DFT results

We ran PBEsol on MnSe (P63/mmc) (+1.2% biaxial strain in the (11-20) plane) (remark: not the ground state) and found that its net magnetization is 2.0 μ_B/atom.
We ran MS2 on MoFeB (P-62m) and found that its net magnetization is 0.4 μ_B/atom.
When cubic antiperovskite Mn3ZnC (spins alternating (111) planes) is calculated with LAK, the net magnetization is 0.0 μ_B/atom. When Mn3ZnC (perovskite, Pm-3m) is measured, the saturation moment per atom is 0.948 μB (ferromagnetic, per Mn atom).
We ran PBE on tetragonal Fe2Ni3Ag3 (P4mm, #99) and found that its net magnetization is 1.0 μ_B/atom.
We ran LDA on orthorhombic Fe2MnPd3Ni2 (Pmmm, #47) (remark: not the ground state) and found that its net magnetization is 1.2 μ_B/atom.
We ran SCAN on TaTi2VO8 (Pmmm) (on the lattice of TaTi2NbO8) and found that its net magnetization is 0.2 μ_B/atom.
When cubic Co4N (Pm-3m, #221) (+2.4% uniaxial strain along [111]) is calculated with LDA, the net magnetization is 1.2 μ_B/atom.
When monoclinic La3Re2O10 (C2/m, #12) (-2.25% biaxial strain in the (001) plane) is calculated with LAK, the net magnetization is 0.1 μ_B/atom.
We ran PBEsol on SrFe2ZrO6 (P4/mmm) (at 16 GPa) and found that its net magnetization is 0.3 μ_B/atom.
When orthorhombic ZrWNi (Imma, #74) (spins alternating (010) planes) is calculated with PBE, the net magnetization is 0.0 μ_B/atom.
When monoclinic MnFe2Ni3 (P2/m, #10) (-0.75% biaxial strain in the (001) plane) is calculated with LDA, the net magnetization is 1.2 μ_B/atom.
When Co2MnFe3O8 (R-3m) is calculated with PBE+U, the net magnetization is 0.9 μ_B/atom.
We ran HSE06 on a 2D sheet of CoBr2 (-1.5% biaxial strain in its plane) and found that its net magnetization is 1.0 μ_B/atom.
We ran LDA (VWN) on hexagonal CoCu (P-6m2, #187) and found that its net magnetization is 0.8 μ_B/atom.
We ran PBEsol on PbCrO3 (Pm-3m) (on the lattice of PbVO3) and found that its net magnetization is 0.4 μ_B/atom.
We ran LAK on monoclinic MoCr3O8 (P2/m, #10) (-1.6% uniaxial strain along [001]) and found that its net magnetization is 0.6 μ_B/atom.
We ran PBEsol on tetragonal CoFe (P4/mmm, #123) (on the lattice of CoPt) and found that its net magnetization is 2.2 μ_B/atom. As measured, unstrained CoFe (ordered CsCl type, Pm-3m) has a saturation moment per atom of 2.5 μB (298 K, atomically ordered, approximate value).
We ran PBEsol on orthorhombic W2RhCo5 (Amm2, #38) (+3% biaxial strain in the (100) plane) and found that its net magnetization is 0.2 μ_B/atom.
We ran PBE on HfVO4 (P21) (+2% biaxial strain in the (010) plane) and found that its net magnetization is 0.2 μ_B/atom.
When tetragonal Ba2TiMnO6 (P4/mmm, #123) (on the lattice of Ba2ZrMnO6) is calculated with PBE, the net magnetization is 0.3 μ_B/atom.
When trigonal CoPd (P3m1, #156) (-2.4% uniaxial strain along [0001]) is calculated with PBE, the net magnetization is 1.1 μ_B/atom. Experiment gives unstrained CoPd (phase not stated) a saturation moment per atom of 1.16 μB.
We ran PBE on L11 CoPt (R-3m) (at 12 GPa) and found that its net magnetization is 1.1 μ_B/atom. Measurements on CoPt (tetragonal, P4/mmm) at ambient pressure find a saturation moment per atom of 1.18 μB.
We ran PBE+D2 on monoclinic MnCl2 (C2/m, #12) and found that its net magnetization is 0.0 μ_B/atom.
When monoclinic Na2RuO3 (C2/m, #12) is calculated with PBEsol, the net magnetization is 0.3 μ_B/atom.
When orthorhombic IrFe3 (Cmmm, #65) (at 4 GPa) is calculated with LAK, the net magnetization is 2.4 μ_B/atom.
We ran PBE on hexagonal Ti5MnSn3 (P6_3/mcm, #193) and found that its net magnetization is 0.0 μ_B/atom.
When rhombohedral LiLa2FeO6 (R-3, #148) (-2.4% biaxial strain in the (0001) plane) is calculated with HSE06, the net magnetization is 0.3 μ_B/atom.
We ran PBEsol on monoclinic FeCo5 (Cm, #8) and found that its net magnetization is 1.7 μ_B/atom.
We ran PBE on cubic FeCoNi2 (F-43m, #216) and found that its net magnetization is 1.4 μ_B/atom.
We ran HSE03 on hexagonal ZrVS4 (P-6m2, #187) (+1% biaxial strain in the (0001) plane) and found that its net magnetization is 0.2 μ_B/atom.
When NiAgCo2 (P4/mmm) is calculated with rSCAN, the net magnetization is 1.1 μ_B/atom.
When monoclinic HfTiV2O8 (P2, #3) is calculated with r²SCAN, the net magnetization is 0.2 μ_B/atom.